At the HSE06 ΔSCF on r2SCAN geometries level, an O atom (neighbours Ga at 1.88 Å (which has 4 O), Zn at 2.01 Å (4 O), Zn at 2.02 Å (4 O), Zn at 2.14 Å (4 O)) in amorphous InGaZnO4 of low density (5.24 g/cm³) (defect-free, quenched sample 8) (remark: not checked against measurements; a learned potential made the glass) shows an O 1s core-level binding energy shift relative to the O average in the defect-free film of 0.27 eV.